Calculated properties

Formula	Symmetry	System	Method	Remark	Result
Si-O bond breaking by H2O in the water-solvated SiF₃-OSiH₃ cluster model of SiO₂	-	pure water, 4 explicit water molecules added, via the associative pathway	r2SCAN-D4/SMD//B3LYP-D4	this method missed its lab check	ΔG of the reactant complex vs. separated reactants (25 °C) 23.3 kJ/mol; first transition-state free energy referenced to the reactants at infinite separation (silicon–oxygen bond formation, 25 °C) 29.0 kJ/mol; ΔG of the first intermediate (adduct) vs. separated reactants at 25 °C 2.3 kJ/mol; G(INT2, adduct) − G(separated reactants) at 25 °C -2.9 kJ/mol; TS3 free energy vs. free reactants (H transfer with Si-O bond rupture, 25 °C) 27.5 kJ/mol; Gibbs free energy of the product complex relative to the separated reactants at 25 °C 8.6 kJ/mol
perovskite BaZrO₃ with 1 La and 1 Li both substituting for Ba per 8 formula units	-	lowest-energy config. found, stress = 0, SG Pm, pseudocubic a ≤ b ≤ c, single domain, 0 K, const. strain	GGA-PBEsol	not checked against measurements; seems to include a switch that may be irreversible; the cell is polar, so this may be a frozen ferroelectric's response	large-signal εr (E ∥ c, ±1 MV/cm) 108; dielectric polarization induced by a c-axis bias of 1 MV/cm of the stiffer polarity 7.98 μC/cm2; stored energy per unit volume at 1 MV/cm applied along c in the stiffer sense 4.07 J/cm³; electric polarisation induced by a 1 MV/cm field in the more polarisable sense of the c axis 11.05 μC/cm2; ESD at 1 MV/cm (along c, softer polarity) 4.81 J/cm³
monoclinic HfO2	P21/c	In on Hf's site next to N on O's site, charge +3, spin 1/2, on the O site with 3 Hf at a mean 2.08 Å, about C1 symmetry, nucleus: O with 1 N at 1.37 Å and 3 Hf at 2.24 to 2.38 Å, 1.37 Å from the atom with the most spin	HSE	-	¹⁷O isotropic hyperfine coupling constant -13.3 MHz; electron–nuclear dipolar coupling constant T for ¹⁷O (A∥ = A_iso + 2T) -21.3 MHz; ¹⁷O CQ -12.3 MHz; η_EFG 0.40; spin-up minus spin-down electron count in the atom's Voronoi cell 0.108 electrons; local s-channel spin population (PAW-sphere projection) 0.002 electrons
gallium zinc oxide (amorphous, 1 Ga per 2 Zn)	-	Zn atom (bonded to 4 O; 3.41 Å from the defect) at interstitial H (charge +1; as a hydroxyl; nearest metals Ga at 2.5 Å, Zn at 2.5 Å, Zn at 2.8 Å, Ga at 3.0 Å and Zn at 3.3 Å)	r²SCAN	such values missed their lab check; a learned potential made the glass; includes a lasting rearrangement of the glass	⁶⁷Zn quadrupole coupling constant (C_Q) 40.2 MHz; quadrupolar asymmetry 0.19
intermediate of the gas-phase reaction Hf(CH3O)3Cp + cyclo[NHSiH2NHSiH2] → Hf(NHSiH2NHSiH2OCH3)(CH3O)2Cp	-	singlet, with both the old and the new bonds, off the path; second reactant: a molecular model of a silazane ring of two Si; surface modeled: silicon nitride	PBE0-D3(BJ)//ωB97X-D3(BJ)	not checked against measurements; a structure keeps a stray imaginary mode	enthalpy relative to the separated reactants at 298 K -84.6 kJ/mol
tetragonal barium titanium oxide	P4mm, No. 99	Liᵢ defect	DD-RSH-CAM	the perfect host is probably unstable at 0 K	Li–O nearest-neighbour bond length for charge +1 1.91 Å; Li–O nearest-neighbour bond length for charge 0 1.89 Å
gaseous ZrCl3(NCO)	-	name: trichloro(isocyanato)zirconium	binary-encounter-Bethe (BEB) theory on G0W0 levels//ωB97X-D3(BJ)	not checked against measurements	maximum total electron-impact ionization cross section 18.3 Å²; electron energy E_max at peak ionization cross section 76 eV
V_Ga near the interface of pseudomorphic Al₀.₅Ga₀.₅N on GaN(0001)	-	1.0 Å deep in Al₀.₅Ga₀.₅N, from interface 2 (N-polar (000-1) GaN against Al₀.₅Ga₀.₅N), 4-fold N coordinated	TASK	one site in one model; the defect moves or rebonds away from this site; a broken-symmetry spin state; the same calculation in HSE06 missed its lab check	effective U for charge state +2 -1.08 eV; effective U for charge state +1 0.61 eV